Computed values

Formula & System & Functional & Remark & Result \\
\hline
diamond (carbon) & magnesium at a substitutional site, charge state +1, 3 unpaired electrons & GGA-PBEsol & from a small supercell, whose images affect the defect strongly & Mg–C distance to the 4 nearest C neighbors 1.86 Å; spring constant along the Mg–C axis for each of the 4 nearest C atoms 20.3 eV/Å² \\
gas-phase dipolar dissociation e⁻ + SBr → S⁺ + Br⁻ + e⁻ & - & r²SCAN-D4//ωB97X-D3(BJ) & not checked against measurements & 0 K thermochemical threshold energy 9.74 eV \\
initially bare (110)-oriented InP after a surface uptake of 4.1 × 10¹⁴ HF/cm² & reaction HF(g) → HF(surface, split or whole), 1.47 nm^2 surface supercell & RPBE//r²SCAN+rVV10 & r2SCAN+rVV10 missed its lab check on metals; a rebuilt layer, which a real surface needn't reach & mean ΔE_rxn from zero up to this coverage -0.70 eV; mean energy change of the reaction on going from 2.0 nm⁻² to this coverage -0.72 eV \\
the aqueous oxidation of the Si-Si bond of SiH2(OH)-Si(SiH3)(GeH3)2 (a cluster model of SiGe) by H2O2 & 3 further explicit waters, etchant at 1 mol/L, an alternative to the lowest path found, multistep oxidation & ωB97M-V/SMD//B3LYP-D4 & this method missed its lab check & activation free energy at 25 °C (largest rise from the reactants or any earlier minimum) 89.5 kJ/mol \\
reaction HfFCl(g) + e⁻ → HfF⁺(g) + Cl(g) + 2e⁻ & - & CCSD(T)//ωB97X-D3(BJ) & not checked against measurements; spin-contaminated & 0 K thermochemical threshold energy 12.19 eV \\
CH3C(ads) on IrAl(110), mixed Al–Ir termination & cell cross-section 1.02 nm^2 & optB88-vdW//rev-vdW-DF2 & not checked against measurements; at best metastable in rev-vdW-DF2; a forced packing, past saturation & average formation energy per adsorbate at a coverage of 11.7 nm⁻², relative to gas-phase CH4 and H2 3.17 eV \\
In and Y co-doped wurtzite AlN (8.33% and 8.33% of cation sites, respectively) & zero stress, single Al40In4Y4N48 SQS, monodomain state & r²SCAN & not checked against measurements & elastic constant C11 338 GPa; elastic constant C12 136 GPa; elastic constant C13 109 GPa; elastic constant C33 325 GPa; elastic constant C44 99 GPa \\
Si4O5N2 on Si(001) & mean line of the regular Si atoms inside the Si in a stack & PBEsol on HSE06 geometries & one small model of the interface; the frozen core made Si's shifts 12% too large in test molecules & 1σ site-to-site variation in initial-state ΔBE(Si 2p) 0.12 eV \\
monoclinic hafnium dioxide & titanium–nitrogen complex (Ti_Hf–N_i), most favourable atomic arrangement for each defect charge & HSE & the supercell may bias an open shell's anisotropy; not checked against measurements & ε(+2/+1) − E_VBM at ΔV/V = -1.5% (hydrostatic) 1.886 eV; ε(+2/+1) − E_VBM at ΔV/V = +1.5% (hydrostatic) 1.980 eV; (+2/+1) charge transition level above the VBM at -2% biaxial strain in the (001) plane 1.906 eV; (+2/+1) charge transition level above the VBM at +2% biaxial strain in the (001) plane 2.033 eV; ε(+2/+1) − E_VBM under [100] uniaxial stress at -1% strain 1.905 eV; ε(+2/+1) − E_VBM under [100] uniaxial stress at +1% strain 1.944 eV \\
Mo_4 on α-cristobalite SiO2(101) with 4.9 Cl/nm² & no reaction with the surface & HSE06+D3(BJ)//r²SCAN+rVV10 & the same calculation in r2SCAN+rVV10 missed its lab check; a much lower form may have been missed; rests on an intact structure that is metastable against reacting with the surface; the flat form may be barely stable, or a saddle & energy of the heaped or upright form less the flat-lying form -1.30 eV \\
Si–Cl scission by aqueous HF2⁻ in Si(OSiH3)(OH)2-Cl (cluster model for residual chlorine in SiO2) & 3 extra explicit H2O, [etchant] = 1 M, associative pathway & r²SCAN-D4/SMD//B3LYP-D4 & this method missed its lab check & activation free energy at 25 °C (largest rise from the reactants or any earlier minimum) 28.9 kJ/mol; per-bond log10 TST rate (rate in s⁻¹) for 1 M etchant at T = 25 °C 7.7 \\
N2(ads) on TaSi2(10-12) with Si termination & - & r²SCAN+rVV10//rev-vdW-DF2 & the same calculation in rev-vdW-DF2 missed its lab check on binding energies & ΔG_ads (harmonic approximation, 200 °C, 10 Pa) 0.70 eV; ΔG_ads (harmonic approximation, 300 °C, 10 Pa) 0.93 eV; ΔG_ads (harmonic approximation, 400 °C, 10 Pa) 1.15 eV \\